Calculations on PtPd4Cu4 (space group I4/mmm) with DFT-PBEsol yield an elastic constant C33 of 227.5 GPa, an elastic constant C44 of 91.73 GPa, a Poisson's ratio (Hill average) of 0.362, a longitudinal speed of sound in a polycrystal of 4.760 km/s, a transverse speed of sound in a polycrystal of 2.216 km/s and an elastic Debye temperature of 313.5 K. Calculations on Li<sub>6</sub>Ba<sub>4</sub>TaNbN<sub>8</sub> (space group C2, #5) with LAK (remark: doubtful: it includes the strain energy of another functional's geometry) yield a formation energy of -1.01 eV/atom. Calculations on Zn7S4Te3 (space group R3m) with DFT-r2SCAN yield a lattice constant a of 4.039 Å and a lattice constant c of 69.18 Å. Calculations on a freestanding sheet of In<sub>2</sub>Sb<sub>4</sub>Se<sub>4</sub>Te<sub>5</sub> (space group Cm, #8) (1-layer-thick film) with rVV10 yield a formation energy of -0.14 eV/atom.